compound	symmetry	system	theory	remark	result
amorphous InGaZnO4 of low density (5.53 g/cm³)	-	O atom (of those within 4 Å) whose 1s level changes most at interstitial H (charge -1)	HSE06 on r2SCAN geometries	such values missed their lab check; a learned potential made the glass; some sites include a lasting rearrangement of the glass; most sites probably have a lower form	mean magnitude of the ¹⁷O quadrupolar coupling constant C_Q over 31 sites 3.74 MHz; smallest magnitude of C_Q = e²qQ/h for ¹⁷O among 31 sites 0.61 MHz; max abs(C_Q) of ¹⁷O over 31 sites 6.15 MHz; 1σ width of the distribution of oxygen-17 quadrupolar coupling (C_Q) magnitudes over 31 sites 1.40 MHz; unsigned ¹⁷O QCC (C_Q), avg. of the 3 O(1 Ga, 2 Zn) sites 4.75 MHz; unsigned ¹⁷O QCC (C_Q), avg. of the 4 O(2 In, 1 Ga) sites 5.12 MHz
wurtzite GaN	P63mc	interstitial N next to interstitial N, charge +1, spin 1/2, about C1 symmetry, nucleus: N with 2 N at 1.34 to 1.40 Å and 1 Ga at 1.87 Å, part of the defect and with the most spin, mean of 2 alike	PBEsol on HSE06 geometries	-	isotropic hyperfine parameter A_iso of ¹⁴N 14.4 MHz; nitrogen-14 anisotropic hyperfine parameter (A∥ − a)/2 20.1 MHz; e²Qq/h (¹⁴N) 4.15 MHz; atomic spin population (Voronoi partitioning) 0.342 electrons
isolated Ag adatom on H-terminated Si(100)-(2×1) (one H per dimer atom)	-	-	transition-state theory on rev-vdW-DF2 with r2SCAN+rVV10's prefactor	the same calculation in r2SCAN+rVV10 missed its lab check on barriers; it lies within the top layers, so is no ordinary adatom	hopping rate per path in the second easiest direction at 25 °C 18 s⁻¹; hopping rate per path in the second easiest direction at 100 °C 2800 s⁻¹; hopping rate per path in the second easiest direction at 250 °C 880000 s⁻¹; hopping rate per path in the second easiest direction at 400 °C 2.2e+07 s⁻¹
monoclinic HfO2	P21/c	Br on O's site, on the O site with 3 Hf neighbours at a mean 2.08 Å, net spin 0 μB at charge +3 and 1 μB at charge +2	DD-r2SCAN	it has rearranged away from the named sites; a lower electronic state was found; one charge is never the lowest (negative U); from an extrapolated curve; such barriers missed their lab check, and real ones can be far lower	classical electron-capture energy barrier from the crossing of the configuration-coordinate curves, initial charge +3 0.41 eV
cyclo[C(CH2CH3)(O)CHCCHCH] adsorbed on Ir(211)	-	-	optB88-vdW//rev-vdW-DF2	the same calculation in rev-vdW-DF2 missed its lab check	formation energy taking CH4(g), H2O(g) and H2(g) as reference states 6.03 eV
a-In–Ga–Zn–O with cation ratio In:Ga:Zn = 1:2:1	-	Zn atom (neighbours O at 1.94, 1.96 and 2.24 Å; H at 1.59 Å; nearest metal Ga at 2.91 Å; 1.59 Å from the defect) at interstitial H (charge -1; as H on metal; nearest metals Zn at 1.6 Å, Ga at 1.8 Å, In at 3.1 Å, Ga at 3.2 Å and Ga at 3.2 Å)	r2SCAN ΔSCF	not checked against measurements; a learned potential made the glass; usually not the lowest form at this charge; without the cell's charged background, about 0.2 eV higher per unit of positive charge	Zn 2p XPS binding energy shift vs. the mean over Zn atoms in the defect-free film 0.06 eV
reaction Rh(cod)(Cp)* → Rh(cyclo[CCH2CH2CHCHCH2CH2CH])(Cp)* + H* on Rh(211)	-	cod: 1,5-cyclooctadiene	harmonic transition-state theory on rev-vdW-DF2	this method missed its lab check on barriers	log10 of the rate constant of the forward reaction in s⁻¹ at 200 °C 10.4; log10 of the rate constant of the forward reaction in s⁻¹ at 300 °C 10.9; log10 of the rate constant of the forward reaction in s⁻¹ at 400 °C 11.2; log10 kb (s⁻¹ per site, unit coverages) at 300 °C -4.1; log10 of the reaction probability per incident gas molecule at 300 °C 0.0
dissociation step Mo(HCl)N(ad) → MoN(ad) + HCl(ad) on β-Mo2N(001) with mixed Mo/N termination	-	-	RPBE//rev-vdW-DF2	this method puts whole depositions too far uphill	ΔEr (each adsorbed species calculated separately) 0.39 eV
N on O's site in amorphous In-Ga-Zn oxide (In:Ga:Zn = 1:3:2)	-	at an O site originally bonded to Ga at 1.79 Å, Zn at 1.94 Å, Zn at 2.10 Å, In at 2.41 Å, Fermi level at the conduction band minimum, against ½N2 and ½O2	DD-PBE0	a learned potential made the glass; not checked against measurements, and a related check on crystals missed; a single hole may be bound too weakly; one site in one model	formation energy in charge state 0 4.95 eV
Cl-terminated Ge(100)-(2×1) (one Cl per dimer atom)	-	etch step (*Ge)2(*GeCl)GeCl + H2O(g) → (*Ge)2(*GeCl)Ge(OH) + HCl(g) (H2O replacing Cl), periodic slab with a lateral area of 1.28 nm²	transition-state theory on rev-vdW-DF2//r2SCAN+rVV10	r2SCAN+rVV10 missed its lab check on barriers; the products lie above the transition state	log10 reaction rate (s⁻¹ per free site, from gas, 1 Torr, 25 °C) -3.3; log10 reaction rate (s⁻¹ per free site, from gas, 1 Torr, 250 °C) -1.1; log10 reaction rate (s⁻¹ per free site, from gas, 1 Torr, 600 °C) 0.1; common logarithm of the rate coefficient in s⁻¹ for crossing the barrier from the adsorbed state at 25 °C -1.1; common logarithm of the rate coefficient in s⁻¹ for crossing the barrier from the adsorbed state at 250 °C 4.5; common logarithm of the rate coefficient in s⁻¹ for crossing the barrier from the adsorbed state at 600 °C 7.4
amorphous Al2O3 with 7.2 F per nm²	-	surface O atom (bonded to 2 Al, and to O of the adsorbate; 2.0 Å below the adsorbate-free surface's top heavy atom) beside adsorbed atomic O, coverage 0.90 per nm²	r2SCAN+rVV10	one small patch, and a learned potential made the glass; the surface is metastable, as it has a lower form; a bond of the surface opens	shortest O–Al bond 1.82 Å; longest O-Al bond distance 1.84 Å; O–O(adsorbate) bond length 1.48 Å
bcc-Mo(211) + 1 S adatom/cell	-	cell cross-section parallel to the surface: 146 Å²	r2SCAN + Boltzmann transport	this method missed its lab check	1 − p, with p the Fuchs specularity parameter (0 for specular reflection) 0.534; ⟨Δρ·d⟩ per surface, average over current directions, thick film 6.13 μΩ cm nm; resistivity size-effect coefficient per surface, Δρ × t, thick-film limit, transport along [1-1-1] 5.30 μΩ cm nm; resistivity size-effect coefficient per surface, Δρ × t, thick-film limit, transport along [01-1] 6.96 μΩ cm nm; cross section for diffuse scattering per defect 22.1 Å²; surface-defect resistivity increase times thickness, referred to the clean surface, per 1 nm⁻² of defects 2.53 μΩ cm nm
gas-phase dissociative ionization e⁻ + Hf(EtCp)(NMe2) → Hf(NMe2) + EtCp⁺ + 2 e⁻	-	-	r2SCAN-D4//ωB97X-D3(BJ)	not checked against measurements; a ground state's spin is unsure	thermochemical threshold Eth(0 K) 11.86 eV
TaN	#187	WC-type crystal, [2-1-10] tensile test, cell otherwise free to relax	GGA-PBEsol	-	true tensile stress at 15% strain 56.5 GPa; true tensile stress at 17.5% strain 60.7 GPa; true tensile stress at 20% strain 63.5 GPa; true tensile stress at 22.5% strain 64.7 GPa; true tensile stress at 25% strain 64.9 GPa; true tensile stress at 27.5% strain 64.0 GPa
bare Ru(0001)	-	Si atom (bonded to 3 Ru of the surface) of reacted SiH2I2 (split into Si (on Ru), 2 × H (on Ru) and 2 × I (on Ru)), coverage 0.99 per nm²	PBEsol ΔSCF on r2SCAN+rVV10 geometries	its lab check passed, but had no case like this; other products may be lower	BE(Si 2p3/2) relative to the Fermi edge with single-line experimental calibration 98.71 eV
Mo_Nb in a-Ni60Nb40	-	unweighted average over sites	r²SCAN	not checked against measurements; a learned potential made the glass; only 2 sites gave a value; sites were chosen for an easy hop of the host's atom	hopping barrier to a neighbouring vacant Nb site 1.19 eV